Computed values

Calculations on LiBaSbICl5 [No. 1] with PET-OMat-S (machine-learned potential) yield a volume of 32 Å³/atom. With r2SCAN, we obtain for Sc2HfNiCu2Al3 [Amm2] (+1.2% biaxial strain in the (001) plane) a volume of 16 Å³/atom. Calculations on RbKCu4Cl4I2 [Pm] with r2SCAN yield a volume of 26 Å³/atom. Calculations on ordered Cs0.5Rb0.5CdSb0.5P0.5 [No. 164] with PET-OMat-S (machine-learned potential) yield a volume of 37 Å³/atom. With WC, we obtain for Li4Zn3 [No. 166] (initial structure: C2/m) a volume of 14 Å³/atom. With r2SCAN, we obtain for TlHBr2 [No. 140] a volume of 28 Å³/atom. Calculations on Au8AgPb2 [C2/m] with PET-OMAD-S (machine-learned potential) yield a volume of 20 Å³/atom. Calculations on Co3Zn2Si [No. 164] with r2SCAN yield a volume of 11 Å³/atom.